## gaseous BMe3(OMe2)⁺, doublet, cation of: (dimethyl ether)trimethylboron
ωB97X-D3(BJ) results
maximum Hirshfeld α − β electron population of any one Me ligand: 0.71
Hirshfeld spin population on the dimethyl ether ligand: 0.04